DFT results

We ran rev-vdW-DF2 on an ordered monolayer of the alkene C14H28 (Si-H* + R-CH=CH2 → Si-CH2CH2R*, R = dodecyl) on H-terminated Si(110) (one H per surface Si atom) (remark: this kind of calculation missed its lab check) and found that its molecular surface concentration (3.19 or 4.79, whichever has the lower energy per molecule) is 4.79 molecules/nm².